TiPtSi2 (No. 123); BLYP; near-Fermi-level density of states (DOS, window half-width ≈ 0.2 eV) 0.627 states/eV per atom; average electron speed at the Fermi level 4.258 10⁵ m/s
WTiO4 (No. 14); PET-MAD-S 1.6 (machine-learned potential); volume per atom 10.9 Å³/atom